Simulation summary

G0W0@ωB97X-D3(BJ)//ωB97X-D3(BJ) run on gaseous ZnH(SH), name: hydrido(sulfanyl)zinc (remark: not checked against measurements) finished: negative of the energy of occupied level 2 relative to vacuum, counted from the highest, degenerate levels grouped = 10.8 eV, negative of the energy of occupied level 3 relative to vacuum, counted from the highest, degenerate levels grouped = 12.5 eV, negative of the energy of occupied level 4 relative to vacuum, counted from the highest, degenerate levels grouped = 13.9 eV, negative of the energy of occupied level 5 relative to vacuum, counted from the highest, degenerate levels grouped = 17.8 eV, negative of the energy of occupied level 6 relative to vacuum, counted from the highest, degenerate levels grouped = 17.8 eV, negative of the energy of occupied level 7 relative to vacuum, counted from the highest, degenerate levels grouped = 22.2 eV
rev-vdW-DF2 run on uncoated RuO2(110) substrate, ordered monolayer of the sulfonic acid C6H6O3S (R-SO3H → RSO3* + H*, R = phenyl, H* on a surface anion), 5.1 molecules per square nanometre, with 2 in the computational cell (remark: this kind of calculation missed its lab check; r2SCAN+rVV10's magnetism here may be an artefact; such tilts were far too large; not every molecule is bonded to the surface; without spin, though the layer may be magnetic) finished: mean chain tilt from the substrate normal = 49.5 deg
optB86b-vdW on r2SCAN geometries run on WN [Pm-3m], substitutional Fe impurity at the N site, rich limits from the elemental reference phases or the onset of spontaneous vacancy formation, neglecting secondary compound phases (remark: not checked against measurements) finished: heat of solution of bulk iron at the W-rich limit = 1.61 eV, heat of solution of bulk iron at the N-rich limit = 2.70 eV
HSE run on interstitial H near the interface of Al2O3 on Si(001), 0.5 Å into the amorphous Al2O3 from interface 1, the upper (001) face of Si against Al2O3, bonded to 1 O at charge +1, bonded to 1 Al at charge -1 (remark: one site in one model; its depth differs with its charge; this method missed its lab check; includes rebonding) finished: mass-weighted distortion ΔQ (+1/-1) = 8.2 amu^½ Å
HSE run on θ-Al2O3 [C2/m], substitutional Mg impurity at the Al site, 6-fold O-coordinated Al site, mean distance 1.93 Å, total magnetic moment 2 μB for q = +1 and 1 μB for q = 0 finished: (0/+1) level relative to the valence band maximum = 0.19 eV, (0/+1) level's depth below the conduction band minimum = 6.38 eV
ωB97M-V/C-PCM//B3LYP-D4 run on H3PO4-induced splitting of Sn(OH)3-OSn(OH)3 (SnO2 model cluster) at its Sn–O bond under aqueous conditions, 3 extra explicit H2O, [etchant] = 1 M, incoming ligand coordinates to the metal first (remark: this method missed its lab check; the metal has fewer neighbors than in many solids, so may react far more easily than its film; the metal may hold too few waters; ωB97M-V's barriers on metals are below measured ones; forms with a further bridge, which can be much lower, were left out) finished: base-10 logarithm of the per-bond Eyring rate in s⁻¹ at 25 °C and an etchant concentration of 1 mol L⁻¹ = 2.1
HSE run on m-HfO2, Mg interstitial, charge state +2 finished: distance between Mg and its nearest O neighbour = 1.89 Å, spring constant for stretching between magnesium and the closest oxygen atom = 9.8 eV/Å², Mg–O distance to the 2nd nearest O atom = 1.92 Å, radial Mg–O force constant k_r (2nd closest neighbouring O atom) = 7.9 eV/Å², 3rd to 4th shortest Mg–O interatomic distance = 2.00 Å, k_stretch(Mg–O) for the 3rd–4th nearest O = 4.2 eV/Å²
rev-vdW-DF2//r2SCAN+rVV10 run on initially clean Nb(110) after adsorption of 9.8 F atoms per nm², 0.92 nm² supercell (remark: r2SCAN+rVV10 missed its lab check on level shifts) finished: surface work function = 4.81 eV, change in work function from the unmodified surface = 0.09 eV
ωB97M(2) with measured sublimation enthalpies and rev-vdW-DF2's formation energy of the solid run on Ti(C6H6)2(g) + 9 AlH(CH3)2(g) -> Al3Ti(s) + 6 Al(CH3)3(g) + 2 C6H6(g) + 9/2 H2(g) (remark: the same calculation in ωB97M-V missed its lab check) finished: 298 K reaction enthalpy = -5.32 eV
harmonic transition-state theory on r2SCAN+rVV10//rev-vdW-DF2 run on splitting of surface-bound Si3H8 into surface-bound SiH3SiHSiH3 and one hydrogen adatom on the Si termination of C54-TiSi2(111) precovered with N(CH3)2 at an areal density of 3.7 nm⁻², supercell area of 1.36 nm² (remark: the same calculation in rev-vdW-DF2 missed its lab check on clean surfaces' barriers; an adsorbed state may be short-lived; it may split as it lands; the layer rearranges into a higher form than its reference, and a lower one may exist) finished: log10 of the forward rate coefficient in s⁻¹ at 200 °C = 5.5, log10 of the forward rate coefficient in s⁻¹ at 300 °C = 6.4, log10 of the forward rate coefficient in s⁻¹ at 400 °C = 7.1
HSE06 on r2SCAN geometries run on non-crystalline In–Ga–Zn oxide with [In]:[Ga]:[Zn] = 1:4:1, O atom (bonded to 3 Ga; to 2 Ga without the defect; 2.34 Å from the defect) at interstitial H (charge -1; as H on metal; nearest metals Ga at 1.6 Å, Ga at 1.6 Å, Ga at 2.5 Å, Ga at 3.1 Å and Ga at 3.3 Å) (remark: such values missed their lab check; a learned potential made the glass; usually not the lowest form at this charge; includes a lasting rearrangement of the glass) finished: electric quadrupole coupling constant C_Q of the O-17 nucleus = 4.11 MHz
HSE06-D3(BJ)//r2SCAN+rVV10 run on bare β-Si3N4(0001), reaction AlMe3 → AlMe2* + Me* (dissociative adsorption), cell area 1.50 nm² (remark: not checked against measurements) finished: initial-state adsorption energy ΔE_ads (negative if energetically favourable) = -3.19 eV
r2SCAN+rVV10 run on ZnF2 surface with (110) orientation, reaction Zn* + NMe3(g) → Zn(NMe3)* at a top Zn atom (originally bonded to 5 F), 1.65 nm² supercell (remark: not checked against measurements) finished: reaction energy for uptake of the ligand = -1.75 eV
HSE06 ΔSCF on r2SCAN geometries run on zinc-blende ZnSe [F-43m], native Se interstitial, charge 0, atom: Zn with 4 Se at 2.42 to 2.49 Å, 2.5 Å from the defect (remark: such values missed their lab check, which had only other elements) finished: change in zinc 2p binding energy from its perfect-crystal value = -0.08 eV
r²SCAN run on amorphous Ga2O3, O atom (bonded to 3 Ga; 3.75 Å from the defect) at an O vacancy (charge +2; the missing O was bonded to 3 Ga; nearest metals Ga at 1.9 Å, Ga at 2.1 Å, Ga at 2.4 Å, Ga at 3.5 Å and Ga at 3.5 Å) (remark: such values missed their lab check; a learned potential made the glass) finished: electric quadrupole coupling constant C_Q of the O-17 nucleus = 5.39 MHz, asymmetry parameter η of the electric field gradient tensor = 0.32
r2SCAN with semicore states run on amorphous Ga-Zn oxide (Ga:Zn = 2:1), O atom (bonded to 2 Ga and 2 Zn at 1.87 to 2.14 Å), defect-free, quenched sample 7 (remark: such values missed their lab check; a learned potential made the glass) finished: electric quadrupole coupling constant C_Q of the O-17 nucleus = 2.61 MHz
HSE06 on r2SCAN geometries run on Ta-substituted cubic SrTiO3 (Pm-3m) ([Ta] = 1.0×10²¹ cm⁻³, 6.25% of Ti sites), without spin-orbit coupling, periodic arrangement of neutral dopant atoms, undoped bulk r2SCAN cell dimensions (remark: this method missed its lab check; forms that distort the whole host were lower) finished: theoretical host band gap change from the same number of free electrons alone (jellium countercharge, no dopant atoms) = 0.056 eV, electron effective mass from the plasma frequency (undoped host in jellium, same n) = 0.682 m0, intraband plasma frequency of the pure host at equal electron doping with a homogeneous neutralizing background = 1.46 eV
PBEsol on HSE06 geometries run on amorphous Al2O3/amorphous InGaZn4O7 heterostructure, Sn on Zn's site with added H (charge +3; 6.2 Å into the amorphous InGaZn4O7 from the interface; nearest its centre are O at 1.4 Å, O at 1.7 Å and Zn at 2.0 Å) in a stack (remark: atoms' shifts narrowly missed their lab check; one small model of the interface; includes a wider rearrangement of the stack) finished: initial-state Zn 2p binding energy shift due to the defect, for a single atom 3.1 Å from the defect centre = 1.00 eV, initial-state O 1s binding energy shift due to the defect, for a single atom 3.2 Å from the defect centre = 0.87 eV, initial-state Zn 2p binding energy shift due to the defect, for a single atom 3.4 Å from the defect centre = 1.36 eV, initial-state O 1s binding energy shift due to the defect, for a single atom 3.6 Å from the defect centre = 0.81 eV, initial-state O 1s binding energy shift due to the defect, for a single atom 3.8 Å from the defect centre = 0.69 eV, initial-state Zn 2p binding energy shift due to the defect, for a single atom 3.9 Å from the defect centre = 0.41 eV
r²SCAN run on amorphous In-Ga-Zn oxide (In:Ga:Zn = 2:1:3), O atom (bonded to 2 In and 1 Ga; 3.24 Å from the defect) at an O vacancy with one H 3.6 Å away (charge -1; as H on metal; the missing O was bonded to 1 In, 2 Ga and 1 Zn; the metals nearest to the vacant site are Ga at 1.3 Å, In at 1.7 Å, Zn at 2.7 Å, Ga at 3.1 Å and Zn at 3.3 Å) (remark: such values missed their lab check; a learned potential made the glass; metals trap two of the electrons, and in HSE06 such forms are almost never as stable as charge +1) finished: electric quadrupole coupling constant C_Q of the O-17 nucleus = 4.47 MHz, asymmetry parameter η of the electric field gradient tensor = 0.48
DD-r2SCAN run on cubic Y2O3 [Ia-3], Si on Y's site, on the Y site with 6 O neighbours at a mean 2.28 Å, net spin 0 μB at charge -1 and 1 μB at charge -2, in a metastable form at charge -1 (remark: it has rearranged away from the named sites; the host also self-traps holes; such values missed their lab check) finished: classical (Franck-Condon) emission energy for radiative hole capture at charge -2 = 4.40 eV, vertical optical ionization energy, hole to the valence band, initial charge state -1 = 6.60 eV
rev-vdW-DF2 run on dissociation of adsorbed HCOOH into COOH* and H* on Rh(211) bearing 1.7 hexafluoroacetylacetonate per nm², 1.78 nm² cell, hfac: hexafluoroacetylacetonate (remark: the layer has a lower arrangement that the search missed; the search may have missed a lower arrangement of the layer; the saddle is mainly another motion than the bond's breaking) finished: C–H distance in the transition state, breaking bond = 1.15 Å, magnitude of the TS imaginary frequency with the slab atoms held fixed = 153 cm^-1, Bader charge on the adsorbate in the transition state (net) = -0.12 e, ZPE difference between transition state and initial state = -0.08 eV
r2SCAN molecular dynamics run on ZnGaInO4, oxygen recoil atom, layered Ga/Zn-ordered phase, axes b < a < c, first shell 2 Ga and 2 Zn, N = 182, 0 K, initial velocity along [0.54 1 0.46], 52° from the nearest neighbour bond, In atom 4.6 Å along the track at 1.1 Å impact parameter, one trajectory, recoil energy 14.3 eV (remark: may be off, as a trajectory didn't conserve energy well) finished: displacement of the primary knock-on atom from its lattice site at 2.57 fs = 0.33 Å, displacement of the primary knock-on atom from its lattice site at 4.29 fs = 0.55 Å, displacement of the primary knock-on atom from its lattice site at 6.03 fs = 0.76 Å, displacement of the primary knock-on atom from its lattice site at 8.78 fs = 1.07 Å, displacement of the primary knock-on atom from its lattice site at 12.74 fs = 1.48 Å, displacement of the primary knock-on atom from its lattice site at 19.26 fs = 2.08 Å
PBEsol ΔSCF on r2SCAN geometries run on wurtzite GaN [P6_3mc], substitutional Cd impurity at the Ga site next to a substitutional Si impurity at the Ga site, charge 0, atom: Si with 4 N at 1.73 to 1.79 Å, part of the defect (remark: such values missed their lab check; the frozen core may make Si's shifts 10 to 20% too large) finished: ΔE_B(Si 2p) relative to Si_Ga (q = +1) = -0.53 eV
r²SCAN run on a-In-Zn-O (cation ratio In:Zn = 2:1), In atom (neighbours O at 2.16, 2.23, 2.24, 2.27 and 2.29 Å; H at 1.86 Å; nearest metal Zn at 3.16 Å; 1.86 Å from the defect) at an O vacancy holding one H (charge +1; as H on metal; the missing O was bonded to 2 In and 2 Zn; nearest metals Zn at 2.2 Å, Zn at 2.3 Å, In at 2.3 Å, In at 2.6 Å and In at 3.0 Å) (remark: such values missed their lab check, which had only other elements; a learned potential made the glass) finished: quadrupole coupling constant C_Q of ¹¹⁵In = -171 MHz, asymmetry parameter η of the electric field gradient tensor = 0.82
B3LYP-D4/C-PCM run on the second intermediate in the aqueous cleavage of the Si-N bond of SiF3-N(SiH3)2 (a cluster model of silicon nitride) by water, no further explicit waters, etchant at 1 mol/L, associative path; at this point: adduct finished: length of the Si–N bond to the leaving group = 2.004 Å, new Si–O bond length = 1.644 Å, new bond–leaving group bond angle = 86 deg
r²SCAN run on Ga vacancy with added 2 H near the interface of SiO2 on the polar faces of GaN, 3.3 Å inside GaN from interface 1, SiO2/GaN on the (0001) Ga face (remark: one site in one model; not checked against measurements) finished: defect passivation energy with a reservoir of H2 molecules and a mid-gap Fermi level in GaN (negative for an exothermic reaction) = -4.86 eV
r2SCAN-D4//ωB97X-D3(BJ) run on the gas-phase protolysis SiH3N(CH3)2 + H2O2 → SiH3OOH + HN(CH3)2 (remark: the same calculation in ωB97M-V missed its lab check on activation energies) finished: enthalpy of activation at 298 K (singlet pathway, from separated reactants) = 27.6 kJ mol⁻¹
LAK on r2SCAN geometries run on amorphous Ga-Zn oxide (Ga:Zn = 1:2), Ga atom (bonded to 4 O at 1.83 to 1.87 Å), defect-free, quenched sample 3 (remark: such values missed their lab check; a learned potential made the glass; the sign means little, as η is near 1) finished: ⁷¹Ga quadrupolar coupling constant C_Q = 9.7 MHz
G0W0@ωB97X-D3(BJ)//ωB97X-D3(BJ) run on gaseous SnMe3(iPr), name: isopropyltrimethyltin (remark: not checked against measurements) finished: negative of the energy of occupied level 8 relative to vacuum, counted from the highest, degenerate levels grouped = 15.2 eV, negative of the energy of occupied level 9 relative to vacuum, counted from the highest, degenerate levels grouped = 15.6 eV, negative of the energy of occupied level 10 relative to vacuum, counted from the highest, degenerate levels grouped = 18.9 eV, negative of the energy of occupied level 11 relative to vacuum, counted from the highest, degenerate levels grouped = 21.7 eV, negative of the energy of occupied level 12 relative to vacuum, counted from the highest, degenerate levels grouped = 22.2 eV, negative of the energy of occupied level 13 relative to vacuum, counted from the highest, degenerate levels grouped = 22.2 eV
rev-vdW-DF2//r2SCAN+rVV10 run on FeF3(01-12) (5-fold-coordinated site), reaction Fe* + 3 F* + 3 Al(CH3)3(g) → Fe vacancy + Fe(CH3)3(g) + 3 AlF(CH3)2(g) at a top Fe atom (originally bonded to 5 F), 1.33 nm² supercell (remark: r2SCAN+rVV10 missed its lab check on which materials etch) finished: overall reaction energy, normalized per atom removed = 1.68 eV
B3LYP-D4/C-PCM run on the first intermediate in the aqueous cleavage of the Ge-Ge bond of Ge(GeH3)(OH)2-GeH3 (a cluster model of germanium) by F⁻, 1 further explicit water, etchant at 1 mol/L, associative path; at this point: adduct finished: interatomic distance r(Ge-Ge) for the bond to the departing group = 2.445 Å, new Ge–F bond length = 2.052 Å, new bond–leaving group bond angle = 86 deg
r2SCAN ΔSCF on r2SCAN+rVV10 geometries run on bare Ge(100) slab with p(2×2) dimer buckling, N atom (bonded to 2 C and Zr, and to Ge of the surface; one of 2 alike) of intact adsorbed Zr(NMe2)4, 0.78 nm⁻² coverage (remark: its lab check passed, but had no case like this) finished: binding energy E_b of the nitrogen 1s level with respect to the vacuum level of the surface without adsorbates (calibrated to one measured line) = 403.71 eV